Formula & Space group & Case & Functional & Remark & net magnetic moment μ [μ_B/atom] \\
\hline
MnRu$_{2}$As & Fm$\bar{3}$m, no. 225 & (110) surface plane, 6.3 Å thin film & DFT (LDA) & - & 0.77 \\
FeRh$_{5}$Ga$_{4}$ & P4/mmm, no. 123 & (101) surface plane, 11.7 Å thin film & DFT-PBEsol & - & 0.41 \\
L12 MnPd$_{3}$ & Pm$\bar{3}$m, no. 221 & (111) surface plane, 4.4 Å thin film & PBEsol+SOC & - & 1.20 \\
brannerite-type UTi$_{2}$O$_{6}$ & - & - & PBEsol+SOC & - & 0.18 \\
VMoO$_{5}$ & P4/n, no. 85 & - & DFT-HSE06 & doubtful & 0.14 \\
FeCoNi & P4/mmm, no. 123 & (110) surface plane, 6.9 Å thin film & DFT-PBEsol & - & 1.67 \\
UCuGa & P6$_{3}$/mmc, no. 194 & (10$\bar{1}$0) surface plane, 7.9 Å thin film & PBEsol+SOC & - & 0.69 \\
Ti$_{2}$MnS$_{6}$ & C2/m, no. 12 & - & DFT-HSE06 & - & 0.33 \\